| compound | system | functional | remark | standard free energy change ΔG° at 25 °C [kJ/mol] |
|---|---|---|---|---|
| aqueous conversion of [VO(O2)(OH)(H2O)3] (distorted pentagonal bipyramidal, singlet, ligand bound by 2 O) to [VO(HO2)(OH)2] (tetrahedral, singlet, ligand bound by 1 O, protonated at O) | balanced by liquid water; ligand, in any protonation state: peroxide | PBE0-D3(BJ)/SMD//B3LYP-D4 with no outer waters | not checked against measurements | -36.5 |